{"compound": "Nb6 Pd1 Ta5", "space_group": "Immm", "system": "(001) surface plane, d_slab = 13.7 Å", "method": "PBEsol", "surface formation energy [J m⁻²]": 2.73}
{"compound": "CdZn3Se2Te2", "space_group": "P3m1", "system": "(11-20) surface, 10.5 Å film", "method": "r2SCAN", "surface formation energy [J m⁻²]": 0.18}
{"compound": "Al6 Ir5 Rh1", "space_group": "Cmmm", "system": "(010) surface plane, d_slab = 6.3 Å", "method": "SevenNet-0 (machine-learned potential)", "surface formation energy [J m⁻²]": 1.92}
{"compound": "Mg2Si", "space_group": "Fm-3m", "system": "(111) surface, 14.6 Å film", "method": "PBEsol", "surface formation energy [J m⁻²]": 0.67}
{"compound": "Pt2AgGa2", "space_group": "P4/mbm", "system": "(100) surface, 11.1 Å film", "method": "r2SCAN", "surface formation energy [J m⁻²]": 1.52}
{"compound": "Al2 Fe1 Mn1", "space_group": "Fm-3m", "system": "(110) surface plane, d_slab = 8.2 Å", "method": "MACE-MPA-0 (machine-learned potential)", "surface formation energy [J m⁻²]": 1.66}
{"compound": "C1 N2 Nb1 Ti2", "space_group": "I4mm", "system": "(100) surface plane, d_slab = 9.1 Å", "method": "r2SCAN", "surface formation energy [J m⁻²]": 3.04}
{"compound": "Fe6PtPdNi2", "space_group": "P4mm", "system": "(110) surface, 5.6 Å film", "method": "AM05", "remark": "doubtful: it includes the strain energy of another functional's geometry", "surface formation energy [J m⁻²]": 2.67}
{"compound": "Ag2 Ti1", "space_group": "P6/mmm", "system": "(10-11) surface plane, d_slab = 6.7 Å", "method": "EAM (force field)", "remark": "doubtful: the reference from which the result counts may be unsound", "surface formation energy [J m⁻²]": 1.05}
{"compound": "Cu1 Pd2 V1", "space_group": "P4/mmm", "system": "(110) surface plane, d_slab = 5.8 Å", "method": "PBEsol", "surface formation energy [J m⁻²]": 2.13}
{"compound": "alpha-quartz GeO2", "space_group": "P3121", "system": "(10-11) surface, 3.4 Å film", "method": "r2SCAN+D3(BJ)", "surface formation energy [J m⁻²]": 1.26}
{"compound": "Ge1 In5", "space_group": "Cmmm", "system": "(100) surface plane, d_slab = 10.6 Å", "method": "PBEsol", "surface formation energy [J m⁻²]": 0.42}
{"compound": "Co1 Ni3 Pd4", "space_group": "P3m1", "system": "(11-20) surface plane, d_slab = 6.6 Å", "method": "HSE06", "remark": "doubtful: it includes the strain energy of another functional's geometry", "surface formation energy [J m⁻²]": 1.29}
{"compound": "Cs1 Po1", "space_group": "P63/mmc", "system": "(11-20) surface plane, d_slab = 6.2 Å", "method": "PET-MAD-S 1.6 (machine-learned potential)", "surface formation energy [J m⁻²]": 0.18}
{"compound": "TaGa2Al", "space_group": "I4/mmm", "system": "(100) surface, 11.4 Å film", "method": "HSE03", "remark": "doubtful: it includes the strain energy of another functional's geometry", "surface formation energy [J m⁻²]": 1.74}
{"compound": "Al2 Au2 Zr1", "space_group": "P4/nmm", "system": "(100) surface plane, d_slab = 4.1 Å", "method": "PBEsol", "surface formation energy [J m⁻²]": 1.38}